Computed values

1. HfNb₂MoC₄ (C2/m, #12), uniaxial [001] strain of +1.5%, laterally clamped: vdW-DF-C09 density of states N(E) averaged over approximately EF ± 0.2 eV 0.425 states/eV per atom, energy relative to the unstrained structure 3.992 meV atom⁻¹, uniaxial stress (+ tensile, − compressive) 7.388 GPa
2. TaMo (Fd3̄m, #227): r2SCAN+SOC density of states N(E) averaged over approximately EF ± 0.2 eV 0.715 states/eV per atom
3. Ta₄V₅ (P3̄m1, #164), keeping the Ta₄Nb₅ lattice: LDA density of states N(E) averaged over approximately EF ± 0.2 eV 2.011 states/eV per atom, largest single-site spin moment (m_max) 0.000 Bohr magnetons
4. WRu3CoSi5 (P4mm), -2.4% biaxial strain in the (001) plane: HSE06 density of states N(E) averaged over approximately EF ± 0.2 eV 0.359 states/eV per atom, energy relative to the unstrained structure 25.12 meV atom⁻¹, direction-averaged in-plane stress σip (positive for tension) -13.77 GPa
5. Ru₂AgNiAl₄ (P4mm, #99): HSEsol density of states N(E) averaged over approximately EF ± 0.2 eV 0.279 states/eV per atom
6. Ta₅Nb₃ (P4/mmm, #123), under biaxial strain of +0.75% in the (001) plane: r²SCAN density of states N(E) averaged over approximately EF ± 0.2 eV 1.399 states/eV per atom, direction-averaged in-plane stress σip (positive for tension) 2.104 GPa
7. Zr₂GeAsTe₂ (P4̄m2, #115): LDA density of states N(E) averaged over approximately EF ± 0.2 eV 0.320 states/eV per atom
8. Hf₂NbTl (Cmcm, #63): HSE06 density of states N(E) averaged over approximately EF ± 0.2 eV 0.706 states/eV per atom